1. Re-doped 2H-MoS2 (P63/mmc, 12.5% of Mo sites substituted, 2.3×10²¹ cm⁻³), bulk layered host at its undoped r2SCAN+rVV10 lattice constants, regularly spaced neutral dopants, without spin-orbit effects: TASK on r²SCAN+rVV10 geometries (remark: not checked against measurements) cell volume times rms matrix element of the dopant potential between conduction states separated by 1.14 Å⁻¹ and lying 0.02 eV from the band edge 19 eV Å³
2. ZnO (P63mc) with In on 6.25% of the Zn sites (2.6×10²¹ cm⁻³), periodic array of neutral dopants, at the undoped r2SCAN lattice, no spin-orbit coupling: r²SCAN (remark: not checked against measurements) cell volume times rms matrix element of the dopant potential between conduction states separated by 0.60 Å⁻¹ and lying 1.05 eV from the band edge 85 eV Å³
3. 3C-SiC (F-43m) with P on 3.7% of the Si sites (1.8×10²¹ cm⁻³), periodic array of neutral dopants, at the undoped r2SCAN lattice, no spin-orbit coupling: r²SCAN (remark: not checked against measurements) cell volume times rms matrix element of the dopant potential between conduction states separated by 0.96 Å⁻¹ and lying 0.89 eV from the band edge 21 eV Å³
4. SnO2 (tetragonal, P42/mnm) with 6.25% Ge occupancy of the Sn site (1.7×10²¹ cm⁻³), periodic charge-neutral doping, pristine r2SCAN lattice constants, SOC not included: LAK on r²SCAN geometries (remark: not checked against measurements) cell volume times rms matrix element of the dopant potential between conduction states separated by 0.82 Å⁻¹ and lying 1.90 eV from the band edge 10 eV Å³
5. hexagonal SiC (4H, P6₃mc) containing 7.6×10²⁰ P atoms/cm³ in place of 1.56% of the C atoms, neutral dopants periodically arranged on hexagonal sites (4 Si neighbors, symmetry 3m), undoped lattice constants from r2SCAN, SOC omitted: r²SCAN (remark: not checked against measurements; another form is close in energy, and other methods may prefer it) cell volume times rms matrix element of the dopant potential between conduction states separated by 1.18 Å⁻¹ and lying 0.00 eV from the band edge 75 eV Å³
6. In2O3 (Ia-3) with Tl on 3.12% of the In sites (9.5×10²⁰ cm⁻³), periodic array of neutral dopants, site beside 6 O, at the undoped r2SCAN lattice, site symmetry 2, no spin-orbit coupling: r²SCAN (remark: not checked against measurements; another form is close in energy, and other methods may prefer it) cell volume times rms matrix element of the dopant potential between conduction states separated by 0.62 Å⁻¹ and lying 1.21 eV from the band edge 81 eV Å³
7. InAs (F-43m) with Bi replacing 1.56% of the As atoms (2.8×10²⁰ cm⁻³), ordered doping with neutral centers, lattice parameters constrained to undoped r2SCAN+rVV10 values, excluding spin-orbit coupling: LAK on r²SCAN geometries (remark: not checked against measurements) cell volume times rms matrix element of the dopant potential between conduction states separated by 0.45 Å⁻¹ and lying 1.25 eV from the band edge 46 eV Å³
8. SiGe (F-43m) with Sn replacing 1.56% of the Si atoms (3.7×10²⁰ cm⁻³), ordered-alloy model without spin-orbit coupling, periodic arrangement of neutral dopant atoms, undoped bulk r2SCAN cell dimensions: LAK on r²SCAN geometries (remark: not checked against measurements) cell volume times rms matrix element of the dopant potential between conduction states separated by 0.57 Å⁻¹ and lying 0.04 eV from the band edge 21 eV Å³
9. SnO2 (P42/mnm) with Ge on 2.08% of the Sn sites (5.7×10²⁰ cm⁻³), periodic array of neutral dopants, at the undoped r2SCAN lattice, no spin-orbit coupling: LAK on r²SCAN geometries (remark: not checked against measurements) cell volume times rms matrix element of the dopant potential between conduction states separated by 0.57 Å⁻¹ and lying 1.07 eV from the band edge 8 eV Å³
10. InAs (F-43m) with Se on 6.25% of the As sites (1.1×10²¹ cm⁻³), periodic array of neutral dopants, at the undoped r2SCAN+rVV10 lattice, no spin-orbit coupling: LAK on r²SCAN geometries (remark: not checked against measurements) cell volume times rms matrix element of the dopant potential between conduction states separated by 1.03 Å⁻¹ and lying 1.19 eV from the band edge 40 eV Å³
11. Si (Fd-3m) with Bi on 0.463% of the Si sites (2.3×10²⁰ cm⁻³), periodic array of neutral dopants, at the undoped r2SCAN lattice, no spin-orbit coupling: LAK on r²SCAN geometries (remark: not checked against measurements) cell volume times rms matrix element of the dopant potential between conduction states separated by 0.39 Å⁻¹ and lying 0.00 eV from the band edge 95 eV Å³
12. tantalum-doped SnO2 (P42/mnm) with [Ta_Sn] = 8.6×10²⁰ cm⁻³ (3.12% of that sublattice), periodic charge-neutral doping, pristine r2SCAN lattice constants, SOC not included: HSE06 on r²SCAN geometries (remark: not checked against measurements) cell volume times rms matrix element of the dopant potential between conduction states separated by 0.66 Å⁻¹ and lying 1.28 eV from the band edge 20 eV Å³
13. SnO2 (tetragonal, P42/mnm) with 4.17% Zr occupancy of the Sn site (1.1×10²¹ cm⁻³), periodic charge-neutral doping, pristine r2SCAN lattice constants, SOC not included: HSE06 on r²SCAN geometries (remark: not checked against measurements) cell volume times rms matrix element of the dopant potential between conduction states separated by 0.65 Å⁻¹ and lying 1.50 eV from the band edge 66 eV Å³
14. As-doped 3C-SiC (F-43m) with 3.7% of the Si sites substituted (1.8×10²¹ cm⁻³), periodic charge-neutral doping, pristine r2SCAN lattice constants, SOC not included: r²SCAN (remark: not checked against measurements) cell volume times rms matrix element of the dopant potential between conduction states separated by 0.96 Å⁻¹ and lying 0.89 eV from the band edge 15 eV Å³
15. InP (F-43m) with Si replacing 1.56% of the In atoms (3.1×10²⁰ cm⁻³), ordered doping with neutral centers, lattice parameters constrained to undoped r2SCAN+rVV10 values, excluding spin-orbit coupling: LAK on r²SCAN geometries (remark: not checked against measurements) cell volume times rms matrix element of the dopant potential between conduction states separated by 0.93 Å⁻¹ and lying 0.88 eV from the band edge 220 eV Å³
16. β-Ga2O3 (C2/m) containing H_O defects at 9.5×10²⁰ cm⁻³ (1.67% of all O sites), periodic supercell, dopant charge state q = 0, site next to 3 Ga (1 on tetrahedral sites), undoped r2SCAN cell parameters, site point group m, SOC not included: LAK on r²SCAN geometries (remark: not checked against measurements; another form is close in energy, and other methods may prefer it) cell volume times rms matrix element of the dopant potential between conduction states separated by 0.67 Å⁻¹ and lying 1.19 eV from the band edge 100 eV Å³